First-principles data

BaAs₂O₄ (#166) by r2SCAN+D4 → hole effective mass (harmonic mean over directions) 0.932 m₀
Pb₂BiNbO₆ (#12) by LDA → hole effective mass (harmonic mean over directions) 0.493 m₀
Na₃ReO₄ (#121) by PBEsol (remark: doubtful) → hole effective mass (harmonic mean over directions) 5.519 m₀
ordered Al₂Sn₀.₅Si₀.₅S (#82) by LDA → hole effective mass (harmonic mean over directions) 0.366 m₀, arithmetic mean of the Voigt and Reuss shear moduli 32.14 GPa, VRH Young's modulus 82.59 GPa, elastic stiffness constant C11 89.88 GPa, elastic stiffness constant C12 54.14 GPa
BeInAlSe₂S₂ (#5) by PBEsol → hole effective mass (harmonic mean over directions) 0.500 m₀, arithmetic mean of the Voigt and Reuss shear moduli 26.94 GPa, VRH Young's modulus 68.06 GPa, frequency of the highest optical mode at Γ in the computed cell 536.0 cm⁻¹, ΔH_mix relative to BeInAlSe₄ (I4̄) and BeInAlS₄ (I4̄) 4.104 meV atom⁻¹, VRH Poisson's ratio 0.263
BaAs2B2O7 (R32) by AM05 → hole effective mass (harmonic mean over directions) 1.323 m₀
RbPbH₂ (#5) by PBEsol → hole effective mass (harmonic mean over directions) 1.190 m₀
Zr2N2O (I4/mmm) by TASK (remark: doubtful) → hole effective mass (harmonic mean over directions) 0.731 m₀
NaAlPb2O6 (R3) by PBEsol (remark: doubtful) → hole effective mass (harmonic mean over directions) 3.066 m₀
ordered MgSe₀.₅Te₀.₅ (#166) by SOGGA11 → hole effective mass (harmonic mean over directions) 0.323 m₀, arithmetic mean of the Voigt and Reuss shear moduli 37.22 GPa, VRH Young's modulus 92.64 GPa, elastic stiffness constant C11 107.9 GPa, elastic stiffness constant C12 34.21 GPa
Ba₂TeCl₂ (#164) by GLLB-SC → hole effective mass (harmonic mean over directions) 1.938 m₀
NaBeAs (#187) by LDA → hole effective mass (harmonic mean over directions) 0.493 m₀, arithmetic mean of the Voigt and Reuss shear moduli 31.01 GPa, VRH Young's modulus 77.27 GPa, elastic stiffness constant C11 169.8 GPa, elastic stiffness constant C12 41.25 GPa
InGa2Al2Sb5 (I-4m2) by PBEsol (remark: doubtful: the gap is so narrow that the bands may be inverted) → hole effective mass (harmonic mean over directions) 0.063 m₀
half-Heusler NbFeBi by revTPSS → hole effective mass (harmonic mean over directions) 0.945 m₀
LuIn2Ga2N5 (Imm2) by PBEsol → hole effective mass (harmonic mean over directions) 0.647 m₀, arithmetic mean of the Voigt and Reuss shear moduli 55.14 GPa, VRH Young's modulus 147.3 GPa, VRH Poisson's ratio 0.336, longitudinal sound velocity vl (polycrystalline) 5.518 km s⁻¹
TaPtIn (#216) by PBEsol → hole effective mass (harmonic mean over directions) 0.243 m₀, arithmetic mean of the Voigt and Reuss shear moduli 71.23 GPa, VRH Young's modulus 188.3 GPa, elastic stiffness constant C11 255.2 GPa, elastic stiffness constant C12 137.2 GPa